First-principles data

Calculations on Tl2NiI2Cl2 (Fmmm) with r2SCAN+U+rVV10 shifted to the HSE06 gap yield a long-wavelength birefringence of 0.123 and a birefringence at 589 nm of 0.092.

Calculations on Au8Cu2Pt (C2/m, #12) with DFT (r2SCAN) yield a principal EFG component Vzz at the Pt site of 2.14 ×10²¹ V/m² and an EFG asymmetry parameter η at the Pt site of 0.78.

Calculations on InAuSr2 (P4/mmm, #123) with DFT (r2SCAN) yield an absolute value of eQV_zz/h at the gold nucleus of 54.3 MHz and an Au NQR frequency ν_NQR (highest line) of 27.2 MHz.

Calculations on GaTeS3 (P21/c, #14) with r2SCAN+rVV10 shifted to the HSE06 gap yield an α_dir(589 nm) of 16 per μm.

With DFT (r2SCAN), we obtain for Bi2PtRh (Pm, #6) a principal EFG component Vzz at the Pt site of 11.4 ×10²¹ V/m² and an EFG asymmetry parameter η at the Pt site of 0.42.

With r2SCAN+rVV10 with HSE06 band edges, we obtain for rhombohedral GeTe(11-20) contacted by Ni2Si(001) (remark: this method failed a lab check: a barrier's change between two metals on one substrate) a Schottky barrier to the valence band of -0.12 eV.

Calculations on BiZn (P63/mmc, #194) with r2SCAN+rVV10 yield a density of states at the Fermi energy including spin-orbit interaction of 0.32 per eV per atom.

Calculations on a film of Bi2Te3(0001) on InSe(0001) [P63/mmc] with r2SCAN+rVV10 with HSE06 band edges yield a VBM of Bi2Te3 relative to InSe of 0.23 eV and a CBM of Bi2Te3 relative to InSe of -0.81 eV.

Calculations on RhCo (Pmma, #51) with r2SCAN+SOC yield an orbital moment per Rh atom (M ∥ a) of 0.060 μ_B, a Co orbital moment for magnetization along the c axis of 0.098 μ_B and a Rh orbital moment for magnetization along the c axis of 0.057 μ_B.

Calculations on IrRuZr6 (I4/mmm, #139) with DFT (r2SCAN) yield an absolute value of eQV_zz/h at the iridium nucleus of 55.4 MHz and an Ir NQR frequency ν_NQR (highest line) of 27.7 MHz.

With r2SCAN+rVV10 shifted to the HSE06 gap, we obtain for TaS4 (C2/c, #15) an α_dir(589 nm) of 19 per μm.

Calculations on a neutral germanium vacancy (V(Ge)) in ZnYGe (P63/mmc, #194) (under germanium-rich conditions) with DFT (r2SCAN) (remark: ends as Zn on Ge's site, 4.5 Å from a vacancy of Zn) yield a defect formation energy of 2.08 eV.

Calculations on RuOF2 (Pca21, #29) with r2SCAN+SOC yield a Ru orbital moment for magnetization along the c axis of 0.023 μ_B and an orbital moment per Ru atom (M ∥ a) of 0.028 μ_B.

Calculations on electrons in the conduction band of Ge5Te4Se (I4/mmm, #139) with HSE06+SOC yield a thermoelectric power (TEP) at 900 K with doping of 1e+19 per cubic centimetre of 4 uV/K.

With r2SCAN with HSE06 band edges, we obtain for hydrogen in an interstitial position (H(i)) in rhodium trifluoride (RhF3) (R-3c, #167) a number of unpaired spins in charge state -1 of 2.

Calculations on InFeAc2O6 (C2/m, #12) with r2SCAN+SOC yield a MAE per unit volume of 0.14 MJ/m³.

Calculations on holes in Ti2CaO5 (Pbam, #55) with r2SCAN+SOC yield a highest power factor normalised by the relaxation time at 600 K of 37 ×10¹⁰ W/(m K² s) and a highest power factor normalised by the relaxation time at 900 K of 36 ×10¹⁰ W/(m K² s).

Calculations on BiIr4La2Sb3 (P-4m2, #115) with DFT (r2SCAN) yield a Curie point temperature of 183 K.

With r2SCAN+rVV10, we obtain for Bi(0001) bonded to FeB-structured HfSi(111) an adhesion work (no more than twice the surface energy of the metal) of 0.48 J m⁻².

With r2SCAN+SOC, we obtain for V6CrRh (Cmmm) a MAE per unit volume of 0.069 MJ/m³.

Calculations on Zn7Co5Zr (Imm2, #44) with r2SCAN+SOC yield a MAE per unit volume of 0.16 MJ/m³, a magnetocrystalline anisotropy (MCA) of 0.034 meV per magnetic atom, an anisotropy field of 0.75 T, a magnetic hardness parameter of 0.84 and an upper limit of the energy product of 55 kJ/m³.

With DFT (r2SCAN), we obtain for Ba8Sn2Sb (C2/m) a net spin moment of 0.00 μB/atom.

With r2SCAN+rVV10 with HSE06 band edges, we obtain for a film of GeSb2Te4(0001) on rhombohedral MoS2(0001) (remark: this method missed its lab check) a CBM of GeSb2Te4 relative to MoS2 of -0.27 eV.

With r2SCAN+SOC, we obtain for SnPt6Ni (P4/mmm, #123) a MAE per unit volume of 0.039 MJ/m³ and a magnetocrystalline anisotropy (MCA) of 0.030 meV per magnetic atom.